First-principles data

MgSn2As2 in R-3m was studied in r2SCAN, where its D(E) averaged from about 0.2 eV below to about 0.2 eV above E_F equals 0.238 states/eV per atom, its polycrystalline shear modulus in the Voigt-Reuss-Hill approximation equals 30.21 GPa, its polycrystalline Young's modulus (Hill) equals 75.65 GPa, its elastic modulus C11 equals 102.3 GPa, its elastic modulus C12 equals 39.47 GPa and its elastic modulus C13 equals 28.26 GPa. Fe3As2O8 in P-1 was studied in PBEsol, where its D(E) averaged from about 0.4 eV below to about 0.4 eV above E_F equals 0.522 states/eV per atom, its electron spin polarization in an energy window around E_F equals -98.13 % and its highest spin magnetic moment among all atomic sites equals 3.429 Bohr magnetons. Experimentally, Ni2B (I4/mcm) has a band gap of 0 eV (metallic, no gap). Within HSE06, Ni2B in I4/mcm is found to have a computed VBM–CBM gap of 0.00 eV. Within r2SCAN+D3(BJ), C10H2F4O2Te in P-1 (remark: doubtful) is found to have a harmonic average of the effective mass of holes over crystal directions of 5.113 mₑ. Fr2AsOF5 in I4mm (at 1.5 GPa) was studied in HSE06 (remark: doubtful), where its harmonic average of the effective mass of holes over crystal directions equals 2.249 mₑ. Within N12, TaTi3V6W2 in R3m is found to have a D(E) averaged from about 0.4 eV below to about 0.4 eV above E_F of 1.558 states/eV per atom. Sc3HfAg4 in P4/mmm was studied in HSE06, where its D(E) averaged from about 0.4 eV below to about 0.4 eV above E_F equals 0.671 states/eV per atom. Within HSE06, EuCu4P3 in P4/mmm is found to have an elastic modulus C13 of 69.17 GPa, an elastic modulus C33 of 169.2 GPa, an elastic modulus C44 of 69.64 GPa, a highest spin magnetic moment among all atomic sites of 6.900 Bohr magnetons, a Poisson's ratio (Hill) of 0.254 and a longitudinal sound speed in the polycrystalline material of 5.117 km/s. Within PET-OMat-S (machine-learned potential), PrVOSe2 in C2/m (-1.5% biaxial strain in the (001) plane) is found to have a V/N of 19.0 Å³ per atom. Within LDA, Zr2Pt2Te3Se5 in Pm (+1.6% uniaxial strain along [010], other dimensions held) is found to have a D(E) averaged from about 0.4 eV below to about 0.4 eV above E_F of 0.228 states/eV per atom. Within rev-vdW-DF2, W3Se2Te4 in P-6m2 (+2% (0001) biaxial strain) is found to have a computed lowest direct bandgap of 0.304 eV. Within PBEsol, Mn2GeSe4 in I-42m (remark: doubtful) is found to have a harmonic average of the effective mass of holes over crystal directions of 1.301 mₑ. Ag3GeS4 in Pmn2_1 (ε = +2% along [001], all other strain components zero) was studied in r2SCAN, where its computed VBM–CBM gap equals 0.00 eV. Within r2SCAN, Hf2Ir2CoNiAl2 in P-4m2 is found to have a formation enthalpy of -0.90 eV per atom. MgCoIr2B in P4/mmm was studied in PET-OMat-S (machine-learned potential), where its formation enthalpy equals -0.24 eV per atom. Within PBEsol, Ba2GaNbO6 in Fm-3m (remark: doubtful) is found to have a harmonic average of the effective mass of holes over crystal directions of 1.278 mₑ. CoPtNi2Al4 in I4mm was studied in HISS, where its D(E) averaged from about 0.2 eV below to about 0.2 eV above E_F equals 0.289 states/eV per atom. Within r2SCAN, K2PdO2 in Immm is found to have a polycrystalline shear modulus in the Voigt-Reuss-Hill approximation of 21.37 GPa, a polycrystalline Young's modulus (Hill) of 57.72 GPa, a Poisson's ratio (Hill) of 0.350, a longitudinal sound speed in the polycrystalline material of 4.565 km/s and a speed of sound (shear waves, polycrystal) of 2.191 km/s. Within vdW-DF2, AlB7P6As2 in P3m1 is found to have a D(E) averaged from about 0.4 eV below to about 0.4 eV above E_F of 0.160 states/eV per atom. Within r2SCAN, CsCrS2 in Immm (FM spin arrangement) is found to have a D(E) averaged from about 0.4 eV below to about 0.4 eV above E_F of 0.413 states/eV per atom, an electron spin polarization in an energy window around E_F of 99.98 % and a highest spin magnetic moment among all atomic sites of 3.022 Bohr magnetons. BaMg6Li2Au2 in Amm2 was studied in PET-OMAD-S (machine-learned potential), where its polycrystalline shear modulus in the Voigt-Reuss-Hill approximation equals 16.20 GPa, its polycrystalline Young's modulus (Hill) equals 42.03 GPa, its Poisson's ratio (Hill) equals 0.297, its longitudinal sound speed in the polycrystalline material equals 3.502 km/s, its speed of sound (shear waves, polycrystal) equals 1.882 km/s and its Θ_D (elastic) equals 220.6 K. Within r2SCAN, Hf3RuRh2 in P4/mmm (at 12 GPa) is found to have a V/N of 16.1 Å³ per atom. Within r2SCAN, MnGa2Se4 in I-4 (+0.5% axial strain in the [001] direction) is found to have a magnetic moment per atom of 0.71 μB per atom. SeOCl2 in P2_1/m was studied in r2SCAN+D3(BJ), where its median energy of optical transitions equals 6.590 eV. Cr6RuPd in Pm-3 was studied in PBEsol, where its D(E) averaged from about 0.2 eV below to about 0.2 eV above E_F equals 1.349 states/eV per atom. Within HSE06, LiAgCuTaTe4 in P222 is found to have a computed lowest direct bandgap of 1.970 eV. Within LDA, Nb4Mo in R-3m is found to have a computed VBM–CBM gap of 0.00 eV. Within MACE-MPA-0 (machine-learned potential), B19 MgCd is found to have a bulk modulus of 39 GPa. Within HSEsol, MoF5 in C2/m is found to have a magnetic moment per atom of 0.17 μB per atom. Within rev-vdW-DF2, W2TiMoTe8 in P3m1 (+1.6% axial strain in the [1-100] direction) is found to have a V/N of 26.0 Å³ per atom. Zr2Mo2C3 in R-3m was studied in HSE06, where its D(E) averaged from about 0.2 eV below to about 0.2 eV above E_F equals 0.374 states/eV per atom. Sr4ZnCdPb4O2S12 in P-4 was studied in PBEsol, where its bulk modulus equals 40 GPa.